Crystal  Space group  experimental value  Theory  Weiss temperature [K]
Ni(NO3)2·2H2O  P2_1/c  Ni(NO3)2(H2O)2 (phase not stated): Curie-Weiss temperature 2.5 K (magnetic susceptibility)  r2SCAN+U+rVV10  3.4